{"compound": "CdTe", "space_group": "F-43m", "system": "Be on Cd's site at the intrinsic stacking fault on (111), charge 0", "method": "r²SCAN", "remark": "not checked against measurements", "ΔE_seg (site adjacent to the fault plane, nearest position, negative = segregation favored) [eV]": 0.021, "segregation energy at the lowest-energy site near the fault (negative = bound) [eV]": 0.002, "Δγ per 1% of sites (dilute random solution estimate) [mJ/m²]": 0.2}
{"compound": "InP", "space_group": "F-43m, #216", "system": "substitutional C on the In site at the (111) intrinsic stacking fault, charge +1", "method": "PBEsol on rescaled r²SCAN geometries (VASP)", "remark": "not checked against measurements; uncertain by about 0.005 eV from the potential step across the fault", "dopant segregation energy at the site closest to the fault plane, taken from the side of the polar fault with the lower dopant energy, negative values meaning segregation is favored [eV]": 0.017, "minimum segregation energy over sites near the planar fault, for the side of the polar fault on which the defect has the lower energy, negative if bound to the fault [eV]": -0.030}
{"compound": "magnesium substituting for a single silicon atom 3.1 Å beneath the nickel-terminated (100) surface of delta-Ni2Si", "system": "axes b < a < c", "method": "rev-vdW-DF2", "remark": "this method missed its lab check on pure metals", "seg. energy (ref. like site at depth 3.5 Å, negative favors this site) [eV]": 0.14}
{"compound": "GaN", "space_group": "P63mc, #186", "system": "Ge substituting for Ga at the I2 intrinsic stacking fault on (0001), charge +1", "method": "PBEsol on r²SCAN geometries", "remark": "not checked against measurements", "dopant segregation energy at the site closest to the fault plane, taken from the side of the polar fault with the lower dopant energy, negative values meaning segregation is favored [eV]": 0.098, "minimum segregation energy over sites near the planar fault, for the side of the polar fault on which the defect has the lower energy, negative if bound to the fault [eV]": 0.006}
{"compound": "ruthenium incorporated at one Al lattice site 2.8 Å beneath the RuAl(100) surface (Al-terminated)", "method": "RPBE on rescaled rev-vdW-DF2 geometries", "remark": "the same calculation in rev-vdW-DF2 missed its lab check on pure metals; magnetic, but relaxed without spin; reference state: magnetic, but relaxed without spin", "seg. energy (ref. like site at depth 5.8 Å, negative favors this site) [eV]": 0.04}
{"compound": "Ir", "space_group": "Fm-3m, #225", "system": "O in an interstitial site at the intrinsic (111) stacking fault", "method": "RPBE on r²SCAN geometries", "remark": "not checked against measurements", "segregation energy for the most stable site in the planar fault, with negative values meaning binding [eV]": -0.051}
{"compound": "IrAl", "space_group": "Pm-3m, #221", "system": "Ta substituting for Al at the (110) antiphase boundary, with a shift of 1/2[1-11], after sliding sideways from the ideal structure", "method": "PBEsol on r²SCAN geometries", "remark": "not checked against measurements; the reference site may not be converged", "ΔE_seg (site adjacent to the fault plane, nearest position, negative = segregation favored) [eV]": -1.105}
{"compound": "Sc-terminated ScSi(010) slab with one Ge atom substituted for Sc in its uppermost atomic plane", "system": "axes c < a < b", "method": "rev-vdW-DF2", "remark": "this method missed its lab check on pure metals; run without spin, though it may be magnetic; reference state: run without spin, though it may be magnetic", "seg. energy (ref. like site at depth 4.8 Å, negative favors this site) [eV]": -1.19}
{"compound": "ZnO", "space_group": "P63mc, #186", "system": "S solute atom at an O lattice site near the I1 SF on (0001), charge 0", "method": "r²SCAN", "remark": "not checked against measurements", "ΔE_seg (site adjacent to the fault plane, nearest position, negative = segregation favored) [eV]": -0.048, "segregation energy at the lowest-energy site near the fault (negative = bound) [eV]": -0.049, "Δγ per 1% of sites (dilute random solution estimate) [mJ/m²]": -0.6}
{"compound": "Br_Ir defect 0.6 Å beneath the Si-terminated (011) surface of IrSi", "system": "axes b < a < c, Br relaxes off the site", "method": "BEEF-vdW on rescaled rev-vdW-DF2 geometries", "remark": "the same calculation in rev-vdW-DF2 missed its lab check on pure metals; metastable, as the impurity lies lower away from the site; reference state: a whole plane shifted sideways, so it may depend on the slab's size; reference state: metastable, as a structure with a displaced host atom lies lower", "seg. energy (ref. like site at depth 3.5 Å, negative favors this site) [eV]": -4.03}
{"compound": "GaP", "space_group": "F-43m, #216", "system": "S substituting for P at the (111) coherent twin boundary, a rotation twin, charge +1", "method": "r²SCAN (VASP)", "remark": "not checked against measurements; uncertain by about 0.005 eV from the potential step across the fault", "dopant segregation energy at the site closest to the fault plane, taken from the side of the polar fault with the lower dopant energy, negative values meaning segregation is favored [eV]": -0.020}
{"compound": "Si", "space_group": "Fd-3m", "system": "Sc on Si's site at the extrinsic stacking fault on (111), charge -1", "method": "PBEsol on rescaled r²SCAN geometries (VASP)", "remark": "not checked against measurements; a lower structure may be missing", "ΔE_seg (site adjacent to the fault plane, nearest position, negative = segregation favored) [eV]": -0.367}